First-principles data

## cesium thallium oxide CsTlO₂ (R-3m)
B3LYP results
magnetic moment: 0.00 μB per atom

## intermetallic CaAu₄Zn₂ (I4/mmm)
r2SCAN results
magnetic moment: 0.00 μB per atom

## radium tungsten oxide RaWO₄ (I4₁/amd)
r2SCAN results
magnetic moment: 0.00 μB per atom

## sodium dysprosium titanium oxide NaDyTi₂O₆ (R3)
r2SCAN results
remark: 4f moments left out
magnetic moment: 0.00 μB per atom

## BaAlSi (P213)
r2SCAN results
magnetic moment: 0.00 μB per atom

## BaCN₂ (R-3m)
PBEsol results
magnetic moment: 0.00 μB per atom

## Ca2PtIn (Fm-3m)
r2SCAN results
magnetic moment: 0.00 μB per atom

## aluminum tin telluride Al₂SnTe₄ (R-3m)
PBEsol results
magnetic moment: 0.00 μB per atom

## magnesium thorium telluride MgThTe₃ (Cmcm)
r2SCAN+rVV10 results
magnetic moment: 0.00 μB per atom

## RbNaPdO2 (P21/m)
r2SCAN results
magnetic moment: 0.00 μB per atom

## AlBCs₂H₈O₈ (P4₂/n)
r2SCAN results
magnetic moment: 0.00 μB per atom

## Br₂Hg₂Se (I-4m2)
r2SCAN+D4 results
magnetic moment: 0.00 μB per atom